DFT results

- monoclinic CdAlS2Cl (P2/m), at 4.5 GPa: r²SCAN lattice constant a 4.129 Å, lattice parameter b 3.401 Å, c-axis lattice parameter 7.651 Å, mass density 3.766 g/cm³, mean distance to the closest neighbouring atom 2.407 Å, shortest S–neighbor distance in the first coordination shell 2.290 Å
- trigonal Ga3B3N5As (P3m1), +1.5% biaxial strain in the (0001) plane: r2SCAN+rVV10 lattice constant a 2.849 Å, c-axis lattice parameter 17.69 Å, mass density 5.162 g/cm³, mean distance to the closest neighbouring atom 1.723 Å, shortest N–neighbor distance in the first coordination shell 1.504 Å, largest N–ligand distance in the first coordination shell 1.732 Å